We ran r2SCAN on HSE06 geometries on a defect pair of a substitutional gallium impurity at the aluminum site and a substitutional yttrium impurity at the aluminum site (Ga(Al)–Y(Al)) in 2H-AlN (charge +1, spin 1/2, about C1 symmetry, nucleus: N with 3 Al at 1.88 to 1.90 Å and 1 Ga at 1.90 Å, 2.85 Å from the atom with the most spin) and found that its quadrupolar coupling constant C_Q for nitrogen-14 is 1.48 MHz and its Voronoi spin population of the atom is 0.079 electrons.